Calculated properties

formula	symmetry	theory	mean Se-site bond distance (CN = 4) [Å]
Ga2 Li2 Se3 Te1	C2, #5	GGA-PBEsol	2.479
Al1 Cd1 Cu1 Se3	Cm, #8	r²SCAN	2.499
FeSe2I	C2/m	GGA-PBEsol	2.487
Cu2CdSnSe4	C2	rev-vdW-DF2	2.710
As1 Cu3 Se4	Pm, #6	r²SCAN	2.422